According to PBEsol, RuCo2PtAl4 (Cmmm) has a density of electronic states g(E) within roughly 0.4 eV on either side of the Fermi level of 0.355 states/eV per atom.
According to PBEsol, the neutral Ni vacancy (V(Ni)) in MgCoNi2C (P4/mmm) (periodic cell with 30 atoms) has a density of electronic states g(E) within roughly 0.4 eV on either side of the Fermi level of 0.601 states/eV per atom.
At the r2SCAN level, RhAg5Au3 (Imm2) shows a density of electronic states g(E) within roughly 0.4 eV on either side of the Fermi level of 0.458 states/eV per atom and a ΔH_mix relative to RhAu8 (I4/mmm) and RhAg8 (I4/mmm) of -53.06 meV/atom.
According to optB86b-vdW, a neutral Ir vacancy (site 2 of 2) in Mg3Ir2ZnSi2 (P3m1) (32-atom cell) (remark: doubtful) has a density of electronic states g(E) within roughly 0.4 eV on either side of the Fermi level of 0.192 states/eV per atom.